Calculated properties

formula	space group	system	lab value	functional	remark	result
ligand dissociation step (cyclo[C(CH2)CHCHCHCH])Rh(CHD)(ad) → cyclo[C(CH2)CHCHCHCH](ad) + Rh(CHD)(ad) on the (211) facet of Rh	-	chd: 1,3-cyclohexadiene	-	RPBE//rev-vdW-DF2	this method puts whole depositions too far uphill; a bond is so stretched that an adsorbate may be little more than its pieces	ΔrE for separately adsorbed species -0.81 eV
Ti vacancy on Al/Ti-terminated L10 TiAl(101)	-	bulk-truncated surface	-	GGA-PBEsol	the same calculation in r2SCAN missed its lab check on pure metals' adatoms; a lower path may exist; may include the magnetism of the slab's underside; uses lower magnetic states in which it wasn't relaxed	activation energy for migration across [010] 2.75 eV; effective diffusion barrier across [010], formation energy plus migration barrier, stoichiometric crystal at 300 °C 3.60 eV
bare W(110)	-	reaction HfCp(OMe)3 → HfC8H12O3* + H* + H* (in which further bonds part too; HfCp(OMe)3 = (cyclopentadienyl)trimethoxohafnium), 1.13 nm² cell, gas at 10 Pa	-	transition-state theory on r2SCAN+rVV10	this method missed its lab check on sticking probabilities; with estimated vibrations	Arrhenius activation energy of the surface reaction starting from the adsorbed state at 250 °C 0.28 eV; log10 of the pre-exponential factor for the reaction from the adsorbed state in s⁻¹ at 250 °C 11.9; log10(k/s⁻¹) from the adsorbed state at 250 °C 9.2; log10 of the reactive uptake coefficient at 250 °C 0.0
gas-phase reaction Al(dmap)(CH3)2 → Al(dmap)(CH3) + CH3	-	dmap: 1-dimethylamino-2-propoxide	-	a collision-limit estimate on ωB97M(2)//PBE0-D3(BJ) with Lindemann falloff	not checked against measurements	upper bound on the rate constant as log10(k/s⁻¹), 300 °C, 100 Pa N2 -15.2
gas-phase reaction InMe2(iPr) → InHMe2 + propene	-	-	-	r2SCAN-D4//PBE0-D3(BJ)	not checked against measurements	one-step activation enthalpy at 298 K 131.2 kJ mol⁻¹
amorphous In-Ga-Zn-O (In:Ga:Zn = 1:3:6)	-	O atom (neighbours Ga at 1.79 Å (which has 4 O), Ga at 1.79 Å (4 O), Zn at 2.39 Å (5 O); 2.58 Å from the defect) at an O vacancy holding one H (charge +1; as H on metal; the missing O was bonded to 1 Ga and 3 Zn; nearest metals Zn at 1.8 Å, Zn at 1.9 Å, Zn at 2.3 Å, Ga at 2.8 Å and Zn at 3.3 Å)	-	LAK ΔSCF on r2SCAN geometries	not checked against measurements; a learned potential made the glass; without the cell's charged background, about 0.2 eV higher per unit of positive charge	O 1s XPS binding energy shift vs. the mean over O atoms in the defect-free film 0.34 eV
amorphous SiO2 surface with an OH density of 4.1 nm⁻²	-	reaction O-[C3H9Si]* + MoF6 → O-MoF5* + [C3H9Si]F at a full inhibitor layer of (dimethylamino)trimethylsilane (bound by SiMe3(NMe2) + H* → SiC3H9* + C2H7N; 2.8 per nm²), A = 1.45 nm², P = 10 Pa	-	transition-state theory on HSE06-D3(BJ)//r2SCAN+rVV10	not checked against measurements; one patch of a glass that a learned potential made; the slab has a lower form; with estimated vibrations	Arrhenius activation energy of the surface reaction starting from the adsorbed state at 400 °C 2.06 eV; log10(k/s⁻¹) from the adsorbed state at 400 °C -3.1; common logarithm of the rate coefficient for the reverse process (per second) at 400 °C -3.1; log10 of the reactive uptake coefficient at 400 °C -16.7
amorphous Al2O3 surface with an OH density of 7.2 nm⁻²	-	reaction [C4H4N]* + MoO2Cl2 → Cl* + [C4H4N]MoO2Cl at a full inhibitor layer of pyrrole (bound by pyrrole + OH* → C4H4N* + H2O; 2.7 per nm²), less one molecule per cell,, 1.11 nm² of surface per supercell	-	r2SCAN+rVV10	not checked against measurements; from a constrained structure, not a true saddle; one patch of a glass that a learned potential made; the slab has a lower form	ETS − E(separated reactants) -0.02 eV; transition-state energy relative to the adsorbed state 1.22 eV
CH3C(CH)NCH* → CH2C(CH)NCH* + H* on the Si-terminated CoSi2(111) surface	-	-	-	RPBE//rev-vdW-DF2	not checked against measurements	ΔrE for separately adsorbed species 0.47 eV
Al-doped wurtzite Ga0.75Sc0.25N with Al on 50% of cation sites	-	zero pressure, single Al24Sc12Ga12N48 SQS realization, lowest switching path found with all atoms free to move independently, 48 f.u.	-	r²SCAN	not checked against measurements	energy barrier to polarisation reversal, ΔEb 78.0 meV per formula unit
single gas-phase pair of neutral Ca and As atoms	-	head-on impact, CM-frame energies, lowest electronic state obtained	-	scalar-relativistic ωB97M-V	not checked against measurements	apsis of the collision at 1 eV 2.046 angstrom; apsis of the collision at 3 eV 1.871 angstrom; apsis of the collision at 10 eV 1.604 angstrom; apsis of the collision at 30 eV 1.322 angstrom; apsis of the collision at 100 eV 1.032 angstrom; apsis of the collision at 300 eV 0.767 angstrom
reduced-density amorphous InGaZnO4 (ρ = 5.24 g cm⁻³)	-	Ga atom (bonded to 4 O; 2.79 Å from the defect) at interstitial H (charge +1; as a hydroxyl; nearest metals Ga at 2.3 Å, Zn at 2.5 Å, In at 2.6 Å, Ga at 2.8 Å and Zn at 3.4 Å)	-	HSE06 on r2SCAN geometries	such values missed their lab check; a learned potential made the glass; includes a lasting rearrangement of the glass	⁷¹Ga quadrupole coupling constant (C_Q) -14.4 MHz
single gas-phase pair of neutral Se and Pd atoms	-	classical trajectories on the repulsive branch of the lowest potential curve found, at the stated c.m. energy	-	scalar-relativistic ωB97M-V	not checked against measurements	momentum-transfer cross section at 100 eV 4.46 Å²; momentum-transfer cross section at 300 eV 2.92 Å²; momentum-transfer cross section at 1000 eV 1.61 Å²; momentum-transfer cross section at 3000 eV 0.846 Å²
ordered PbZr0.5Ti0.5O3	R3m	interstitial silicon atom (Si_i), chemical potentials referenced to the elemental phases	-	HSE	a lower state may be missing; not checked against measurements	formation energy for EF in the middle of the band gap -1.62 eV; most stable charge state with the Fermi level at midgap 4 e; E_f(q = +4, EF = E_VBM) -9.48 eV; E_f(q = +2, EF = E_VBM) -3.42 eV
Si3N4 on the polar planes of GaN	-	Si atom (bonded to 3 N at 1.75 to 1.77 Å and 1 Si at 2.42 Å; 1.8 Å from the defect's centre; 2.2 Å into the amorphous Si3N4 from the interface at the Ga face (0001) of GaN) at an N vacancy (charge -1; 1.5 Å into the amorphous Si3N4 from the interface at the Ga face (0001) of GaN) in a stack	-	HSE	one small model of the interface; a bond of the stack has broken	silicon partial atomic charge (IAO scheme, ground state) 1.18 e
alpha-tungsten disilicide	-	-	-	PBEsol + Boltzmann transport	the same calculation in r2SCAN missed its lab check	ρph along the a axis at 373 K 17.2 μΩ-cm; phonon-limited electrical resistivity along c at 373 K 11.5 μΩ-cm; ρph,avg at 373 K (average over directions) 14.7 μΩ-cm
CH3C(CH)CH2 adsorbed on the Al/Sc-terminated Al3Sc(111) surface	-	-	-	rev-vdW-DF2	-	q_ads (Bader) -1.59 e; ΔΦ_ads at an area of 1.16 nm² per adsorbate -0.45 eV; upper end of the adsorbate's harmonic vibrational spectrum 3019 cm^-1
oxidation of the Si-Si bond in the silicon cluster model SiH(SiH3)2-SiH3 by aqueous H2O2/NH3	-	3 extra waters included explicitly, relative to the preassociated etchant at 1 M, multistep oxidation path	-	r2SCAN-D4/SMD//B3LYP-D4	this method missed its lab check; the change with temperature is unreliable	log10(k_Eyring/s⁻¹) per bond at 80 °C with 1 mol/L pre-associated etchant 3.7
single Hf atom on freestanding 1H-NbS2 monolayer with one S vacancy in the top S layer	-	-	-	rev-vdW-DF2	the same calculation in r2SCAN+rVV10 missed its lab check	energy at the penetration transition state, referenced to the free atom -5.12 eV; energy at the through-sheet saddle point with respect to bulk hafnium 1.36 eV; transition-state energy of through-layer migration, adatom on the pristine layer as reference 2.60 eV
MgCu2-type ZrZn2	-	-	formation enthalpy = -148 kJ/mol (298 K)	optB88-vdW//rev-vdW-DF2	not checked against measurements	formation energy from the elements -0.29 eV/atom
F atom transfer from adsorbed SiF2CH3 to the Si-terminated C54-TiSi2(111) surface, leaving SiFCH3*	-	-	-	optB88-vdW//rev-vdW-DF2	the same calculation in rev-vdW-DF2 missed its lab check	intrinsic activation energy of the surface step, from the adsorbed reactant 0.36 eV
C6H6 adsorbed on Cu(111)	-	-	-	detailed balance with unit sticking on rev-vdW-DF2	this method missed its lab check on binding energies	log10 of the desorption rate constant in s⁻¹ at 200 °C 9.5; log10 of the desorption rate constant in s⁻¹ at 300 °C 10.4; log10 of the desorption rate constant in s⁻¹ at 400 °C 11.0
dissociative attachment process e + MoF2Cl2 → F⁻ + MoFCl2 in the gas phase	-	-	-	ωB97M-V//ωB97X-D3(BJ)	not checked against measurements	thermochemical threshold at 0 K 1.22 eV
aqueous cleavage of the Si-O bond of Si-OH at a corner of the cage Si4O6, whose other corners bear H (a cluster model of SiO2) by H3PO4	-	explicit solvation by 3 further H2O, 1 mol dm⁻³ etchant, by an associative mechanism	-	PBE0-D3(BJ)/SMD//B3LYP-D4	this method missed its lab check; the change with temperature is unreliable	common logarithm of the transition-state theory (TST) rate per bond per second in 1 molar etchant at 80 °C 3.7; common logarithm of the transition-state theory (TST) rate per bond per second in 1 molar etchant at 160 °C 3.4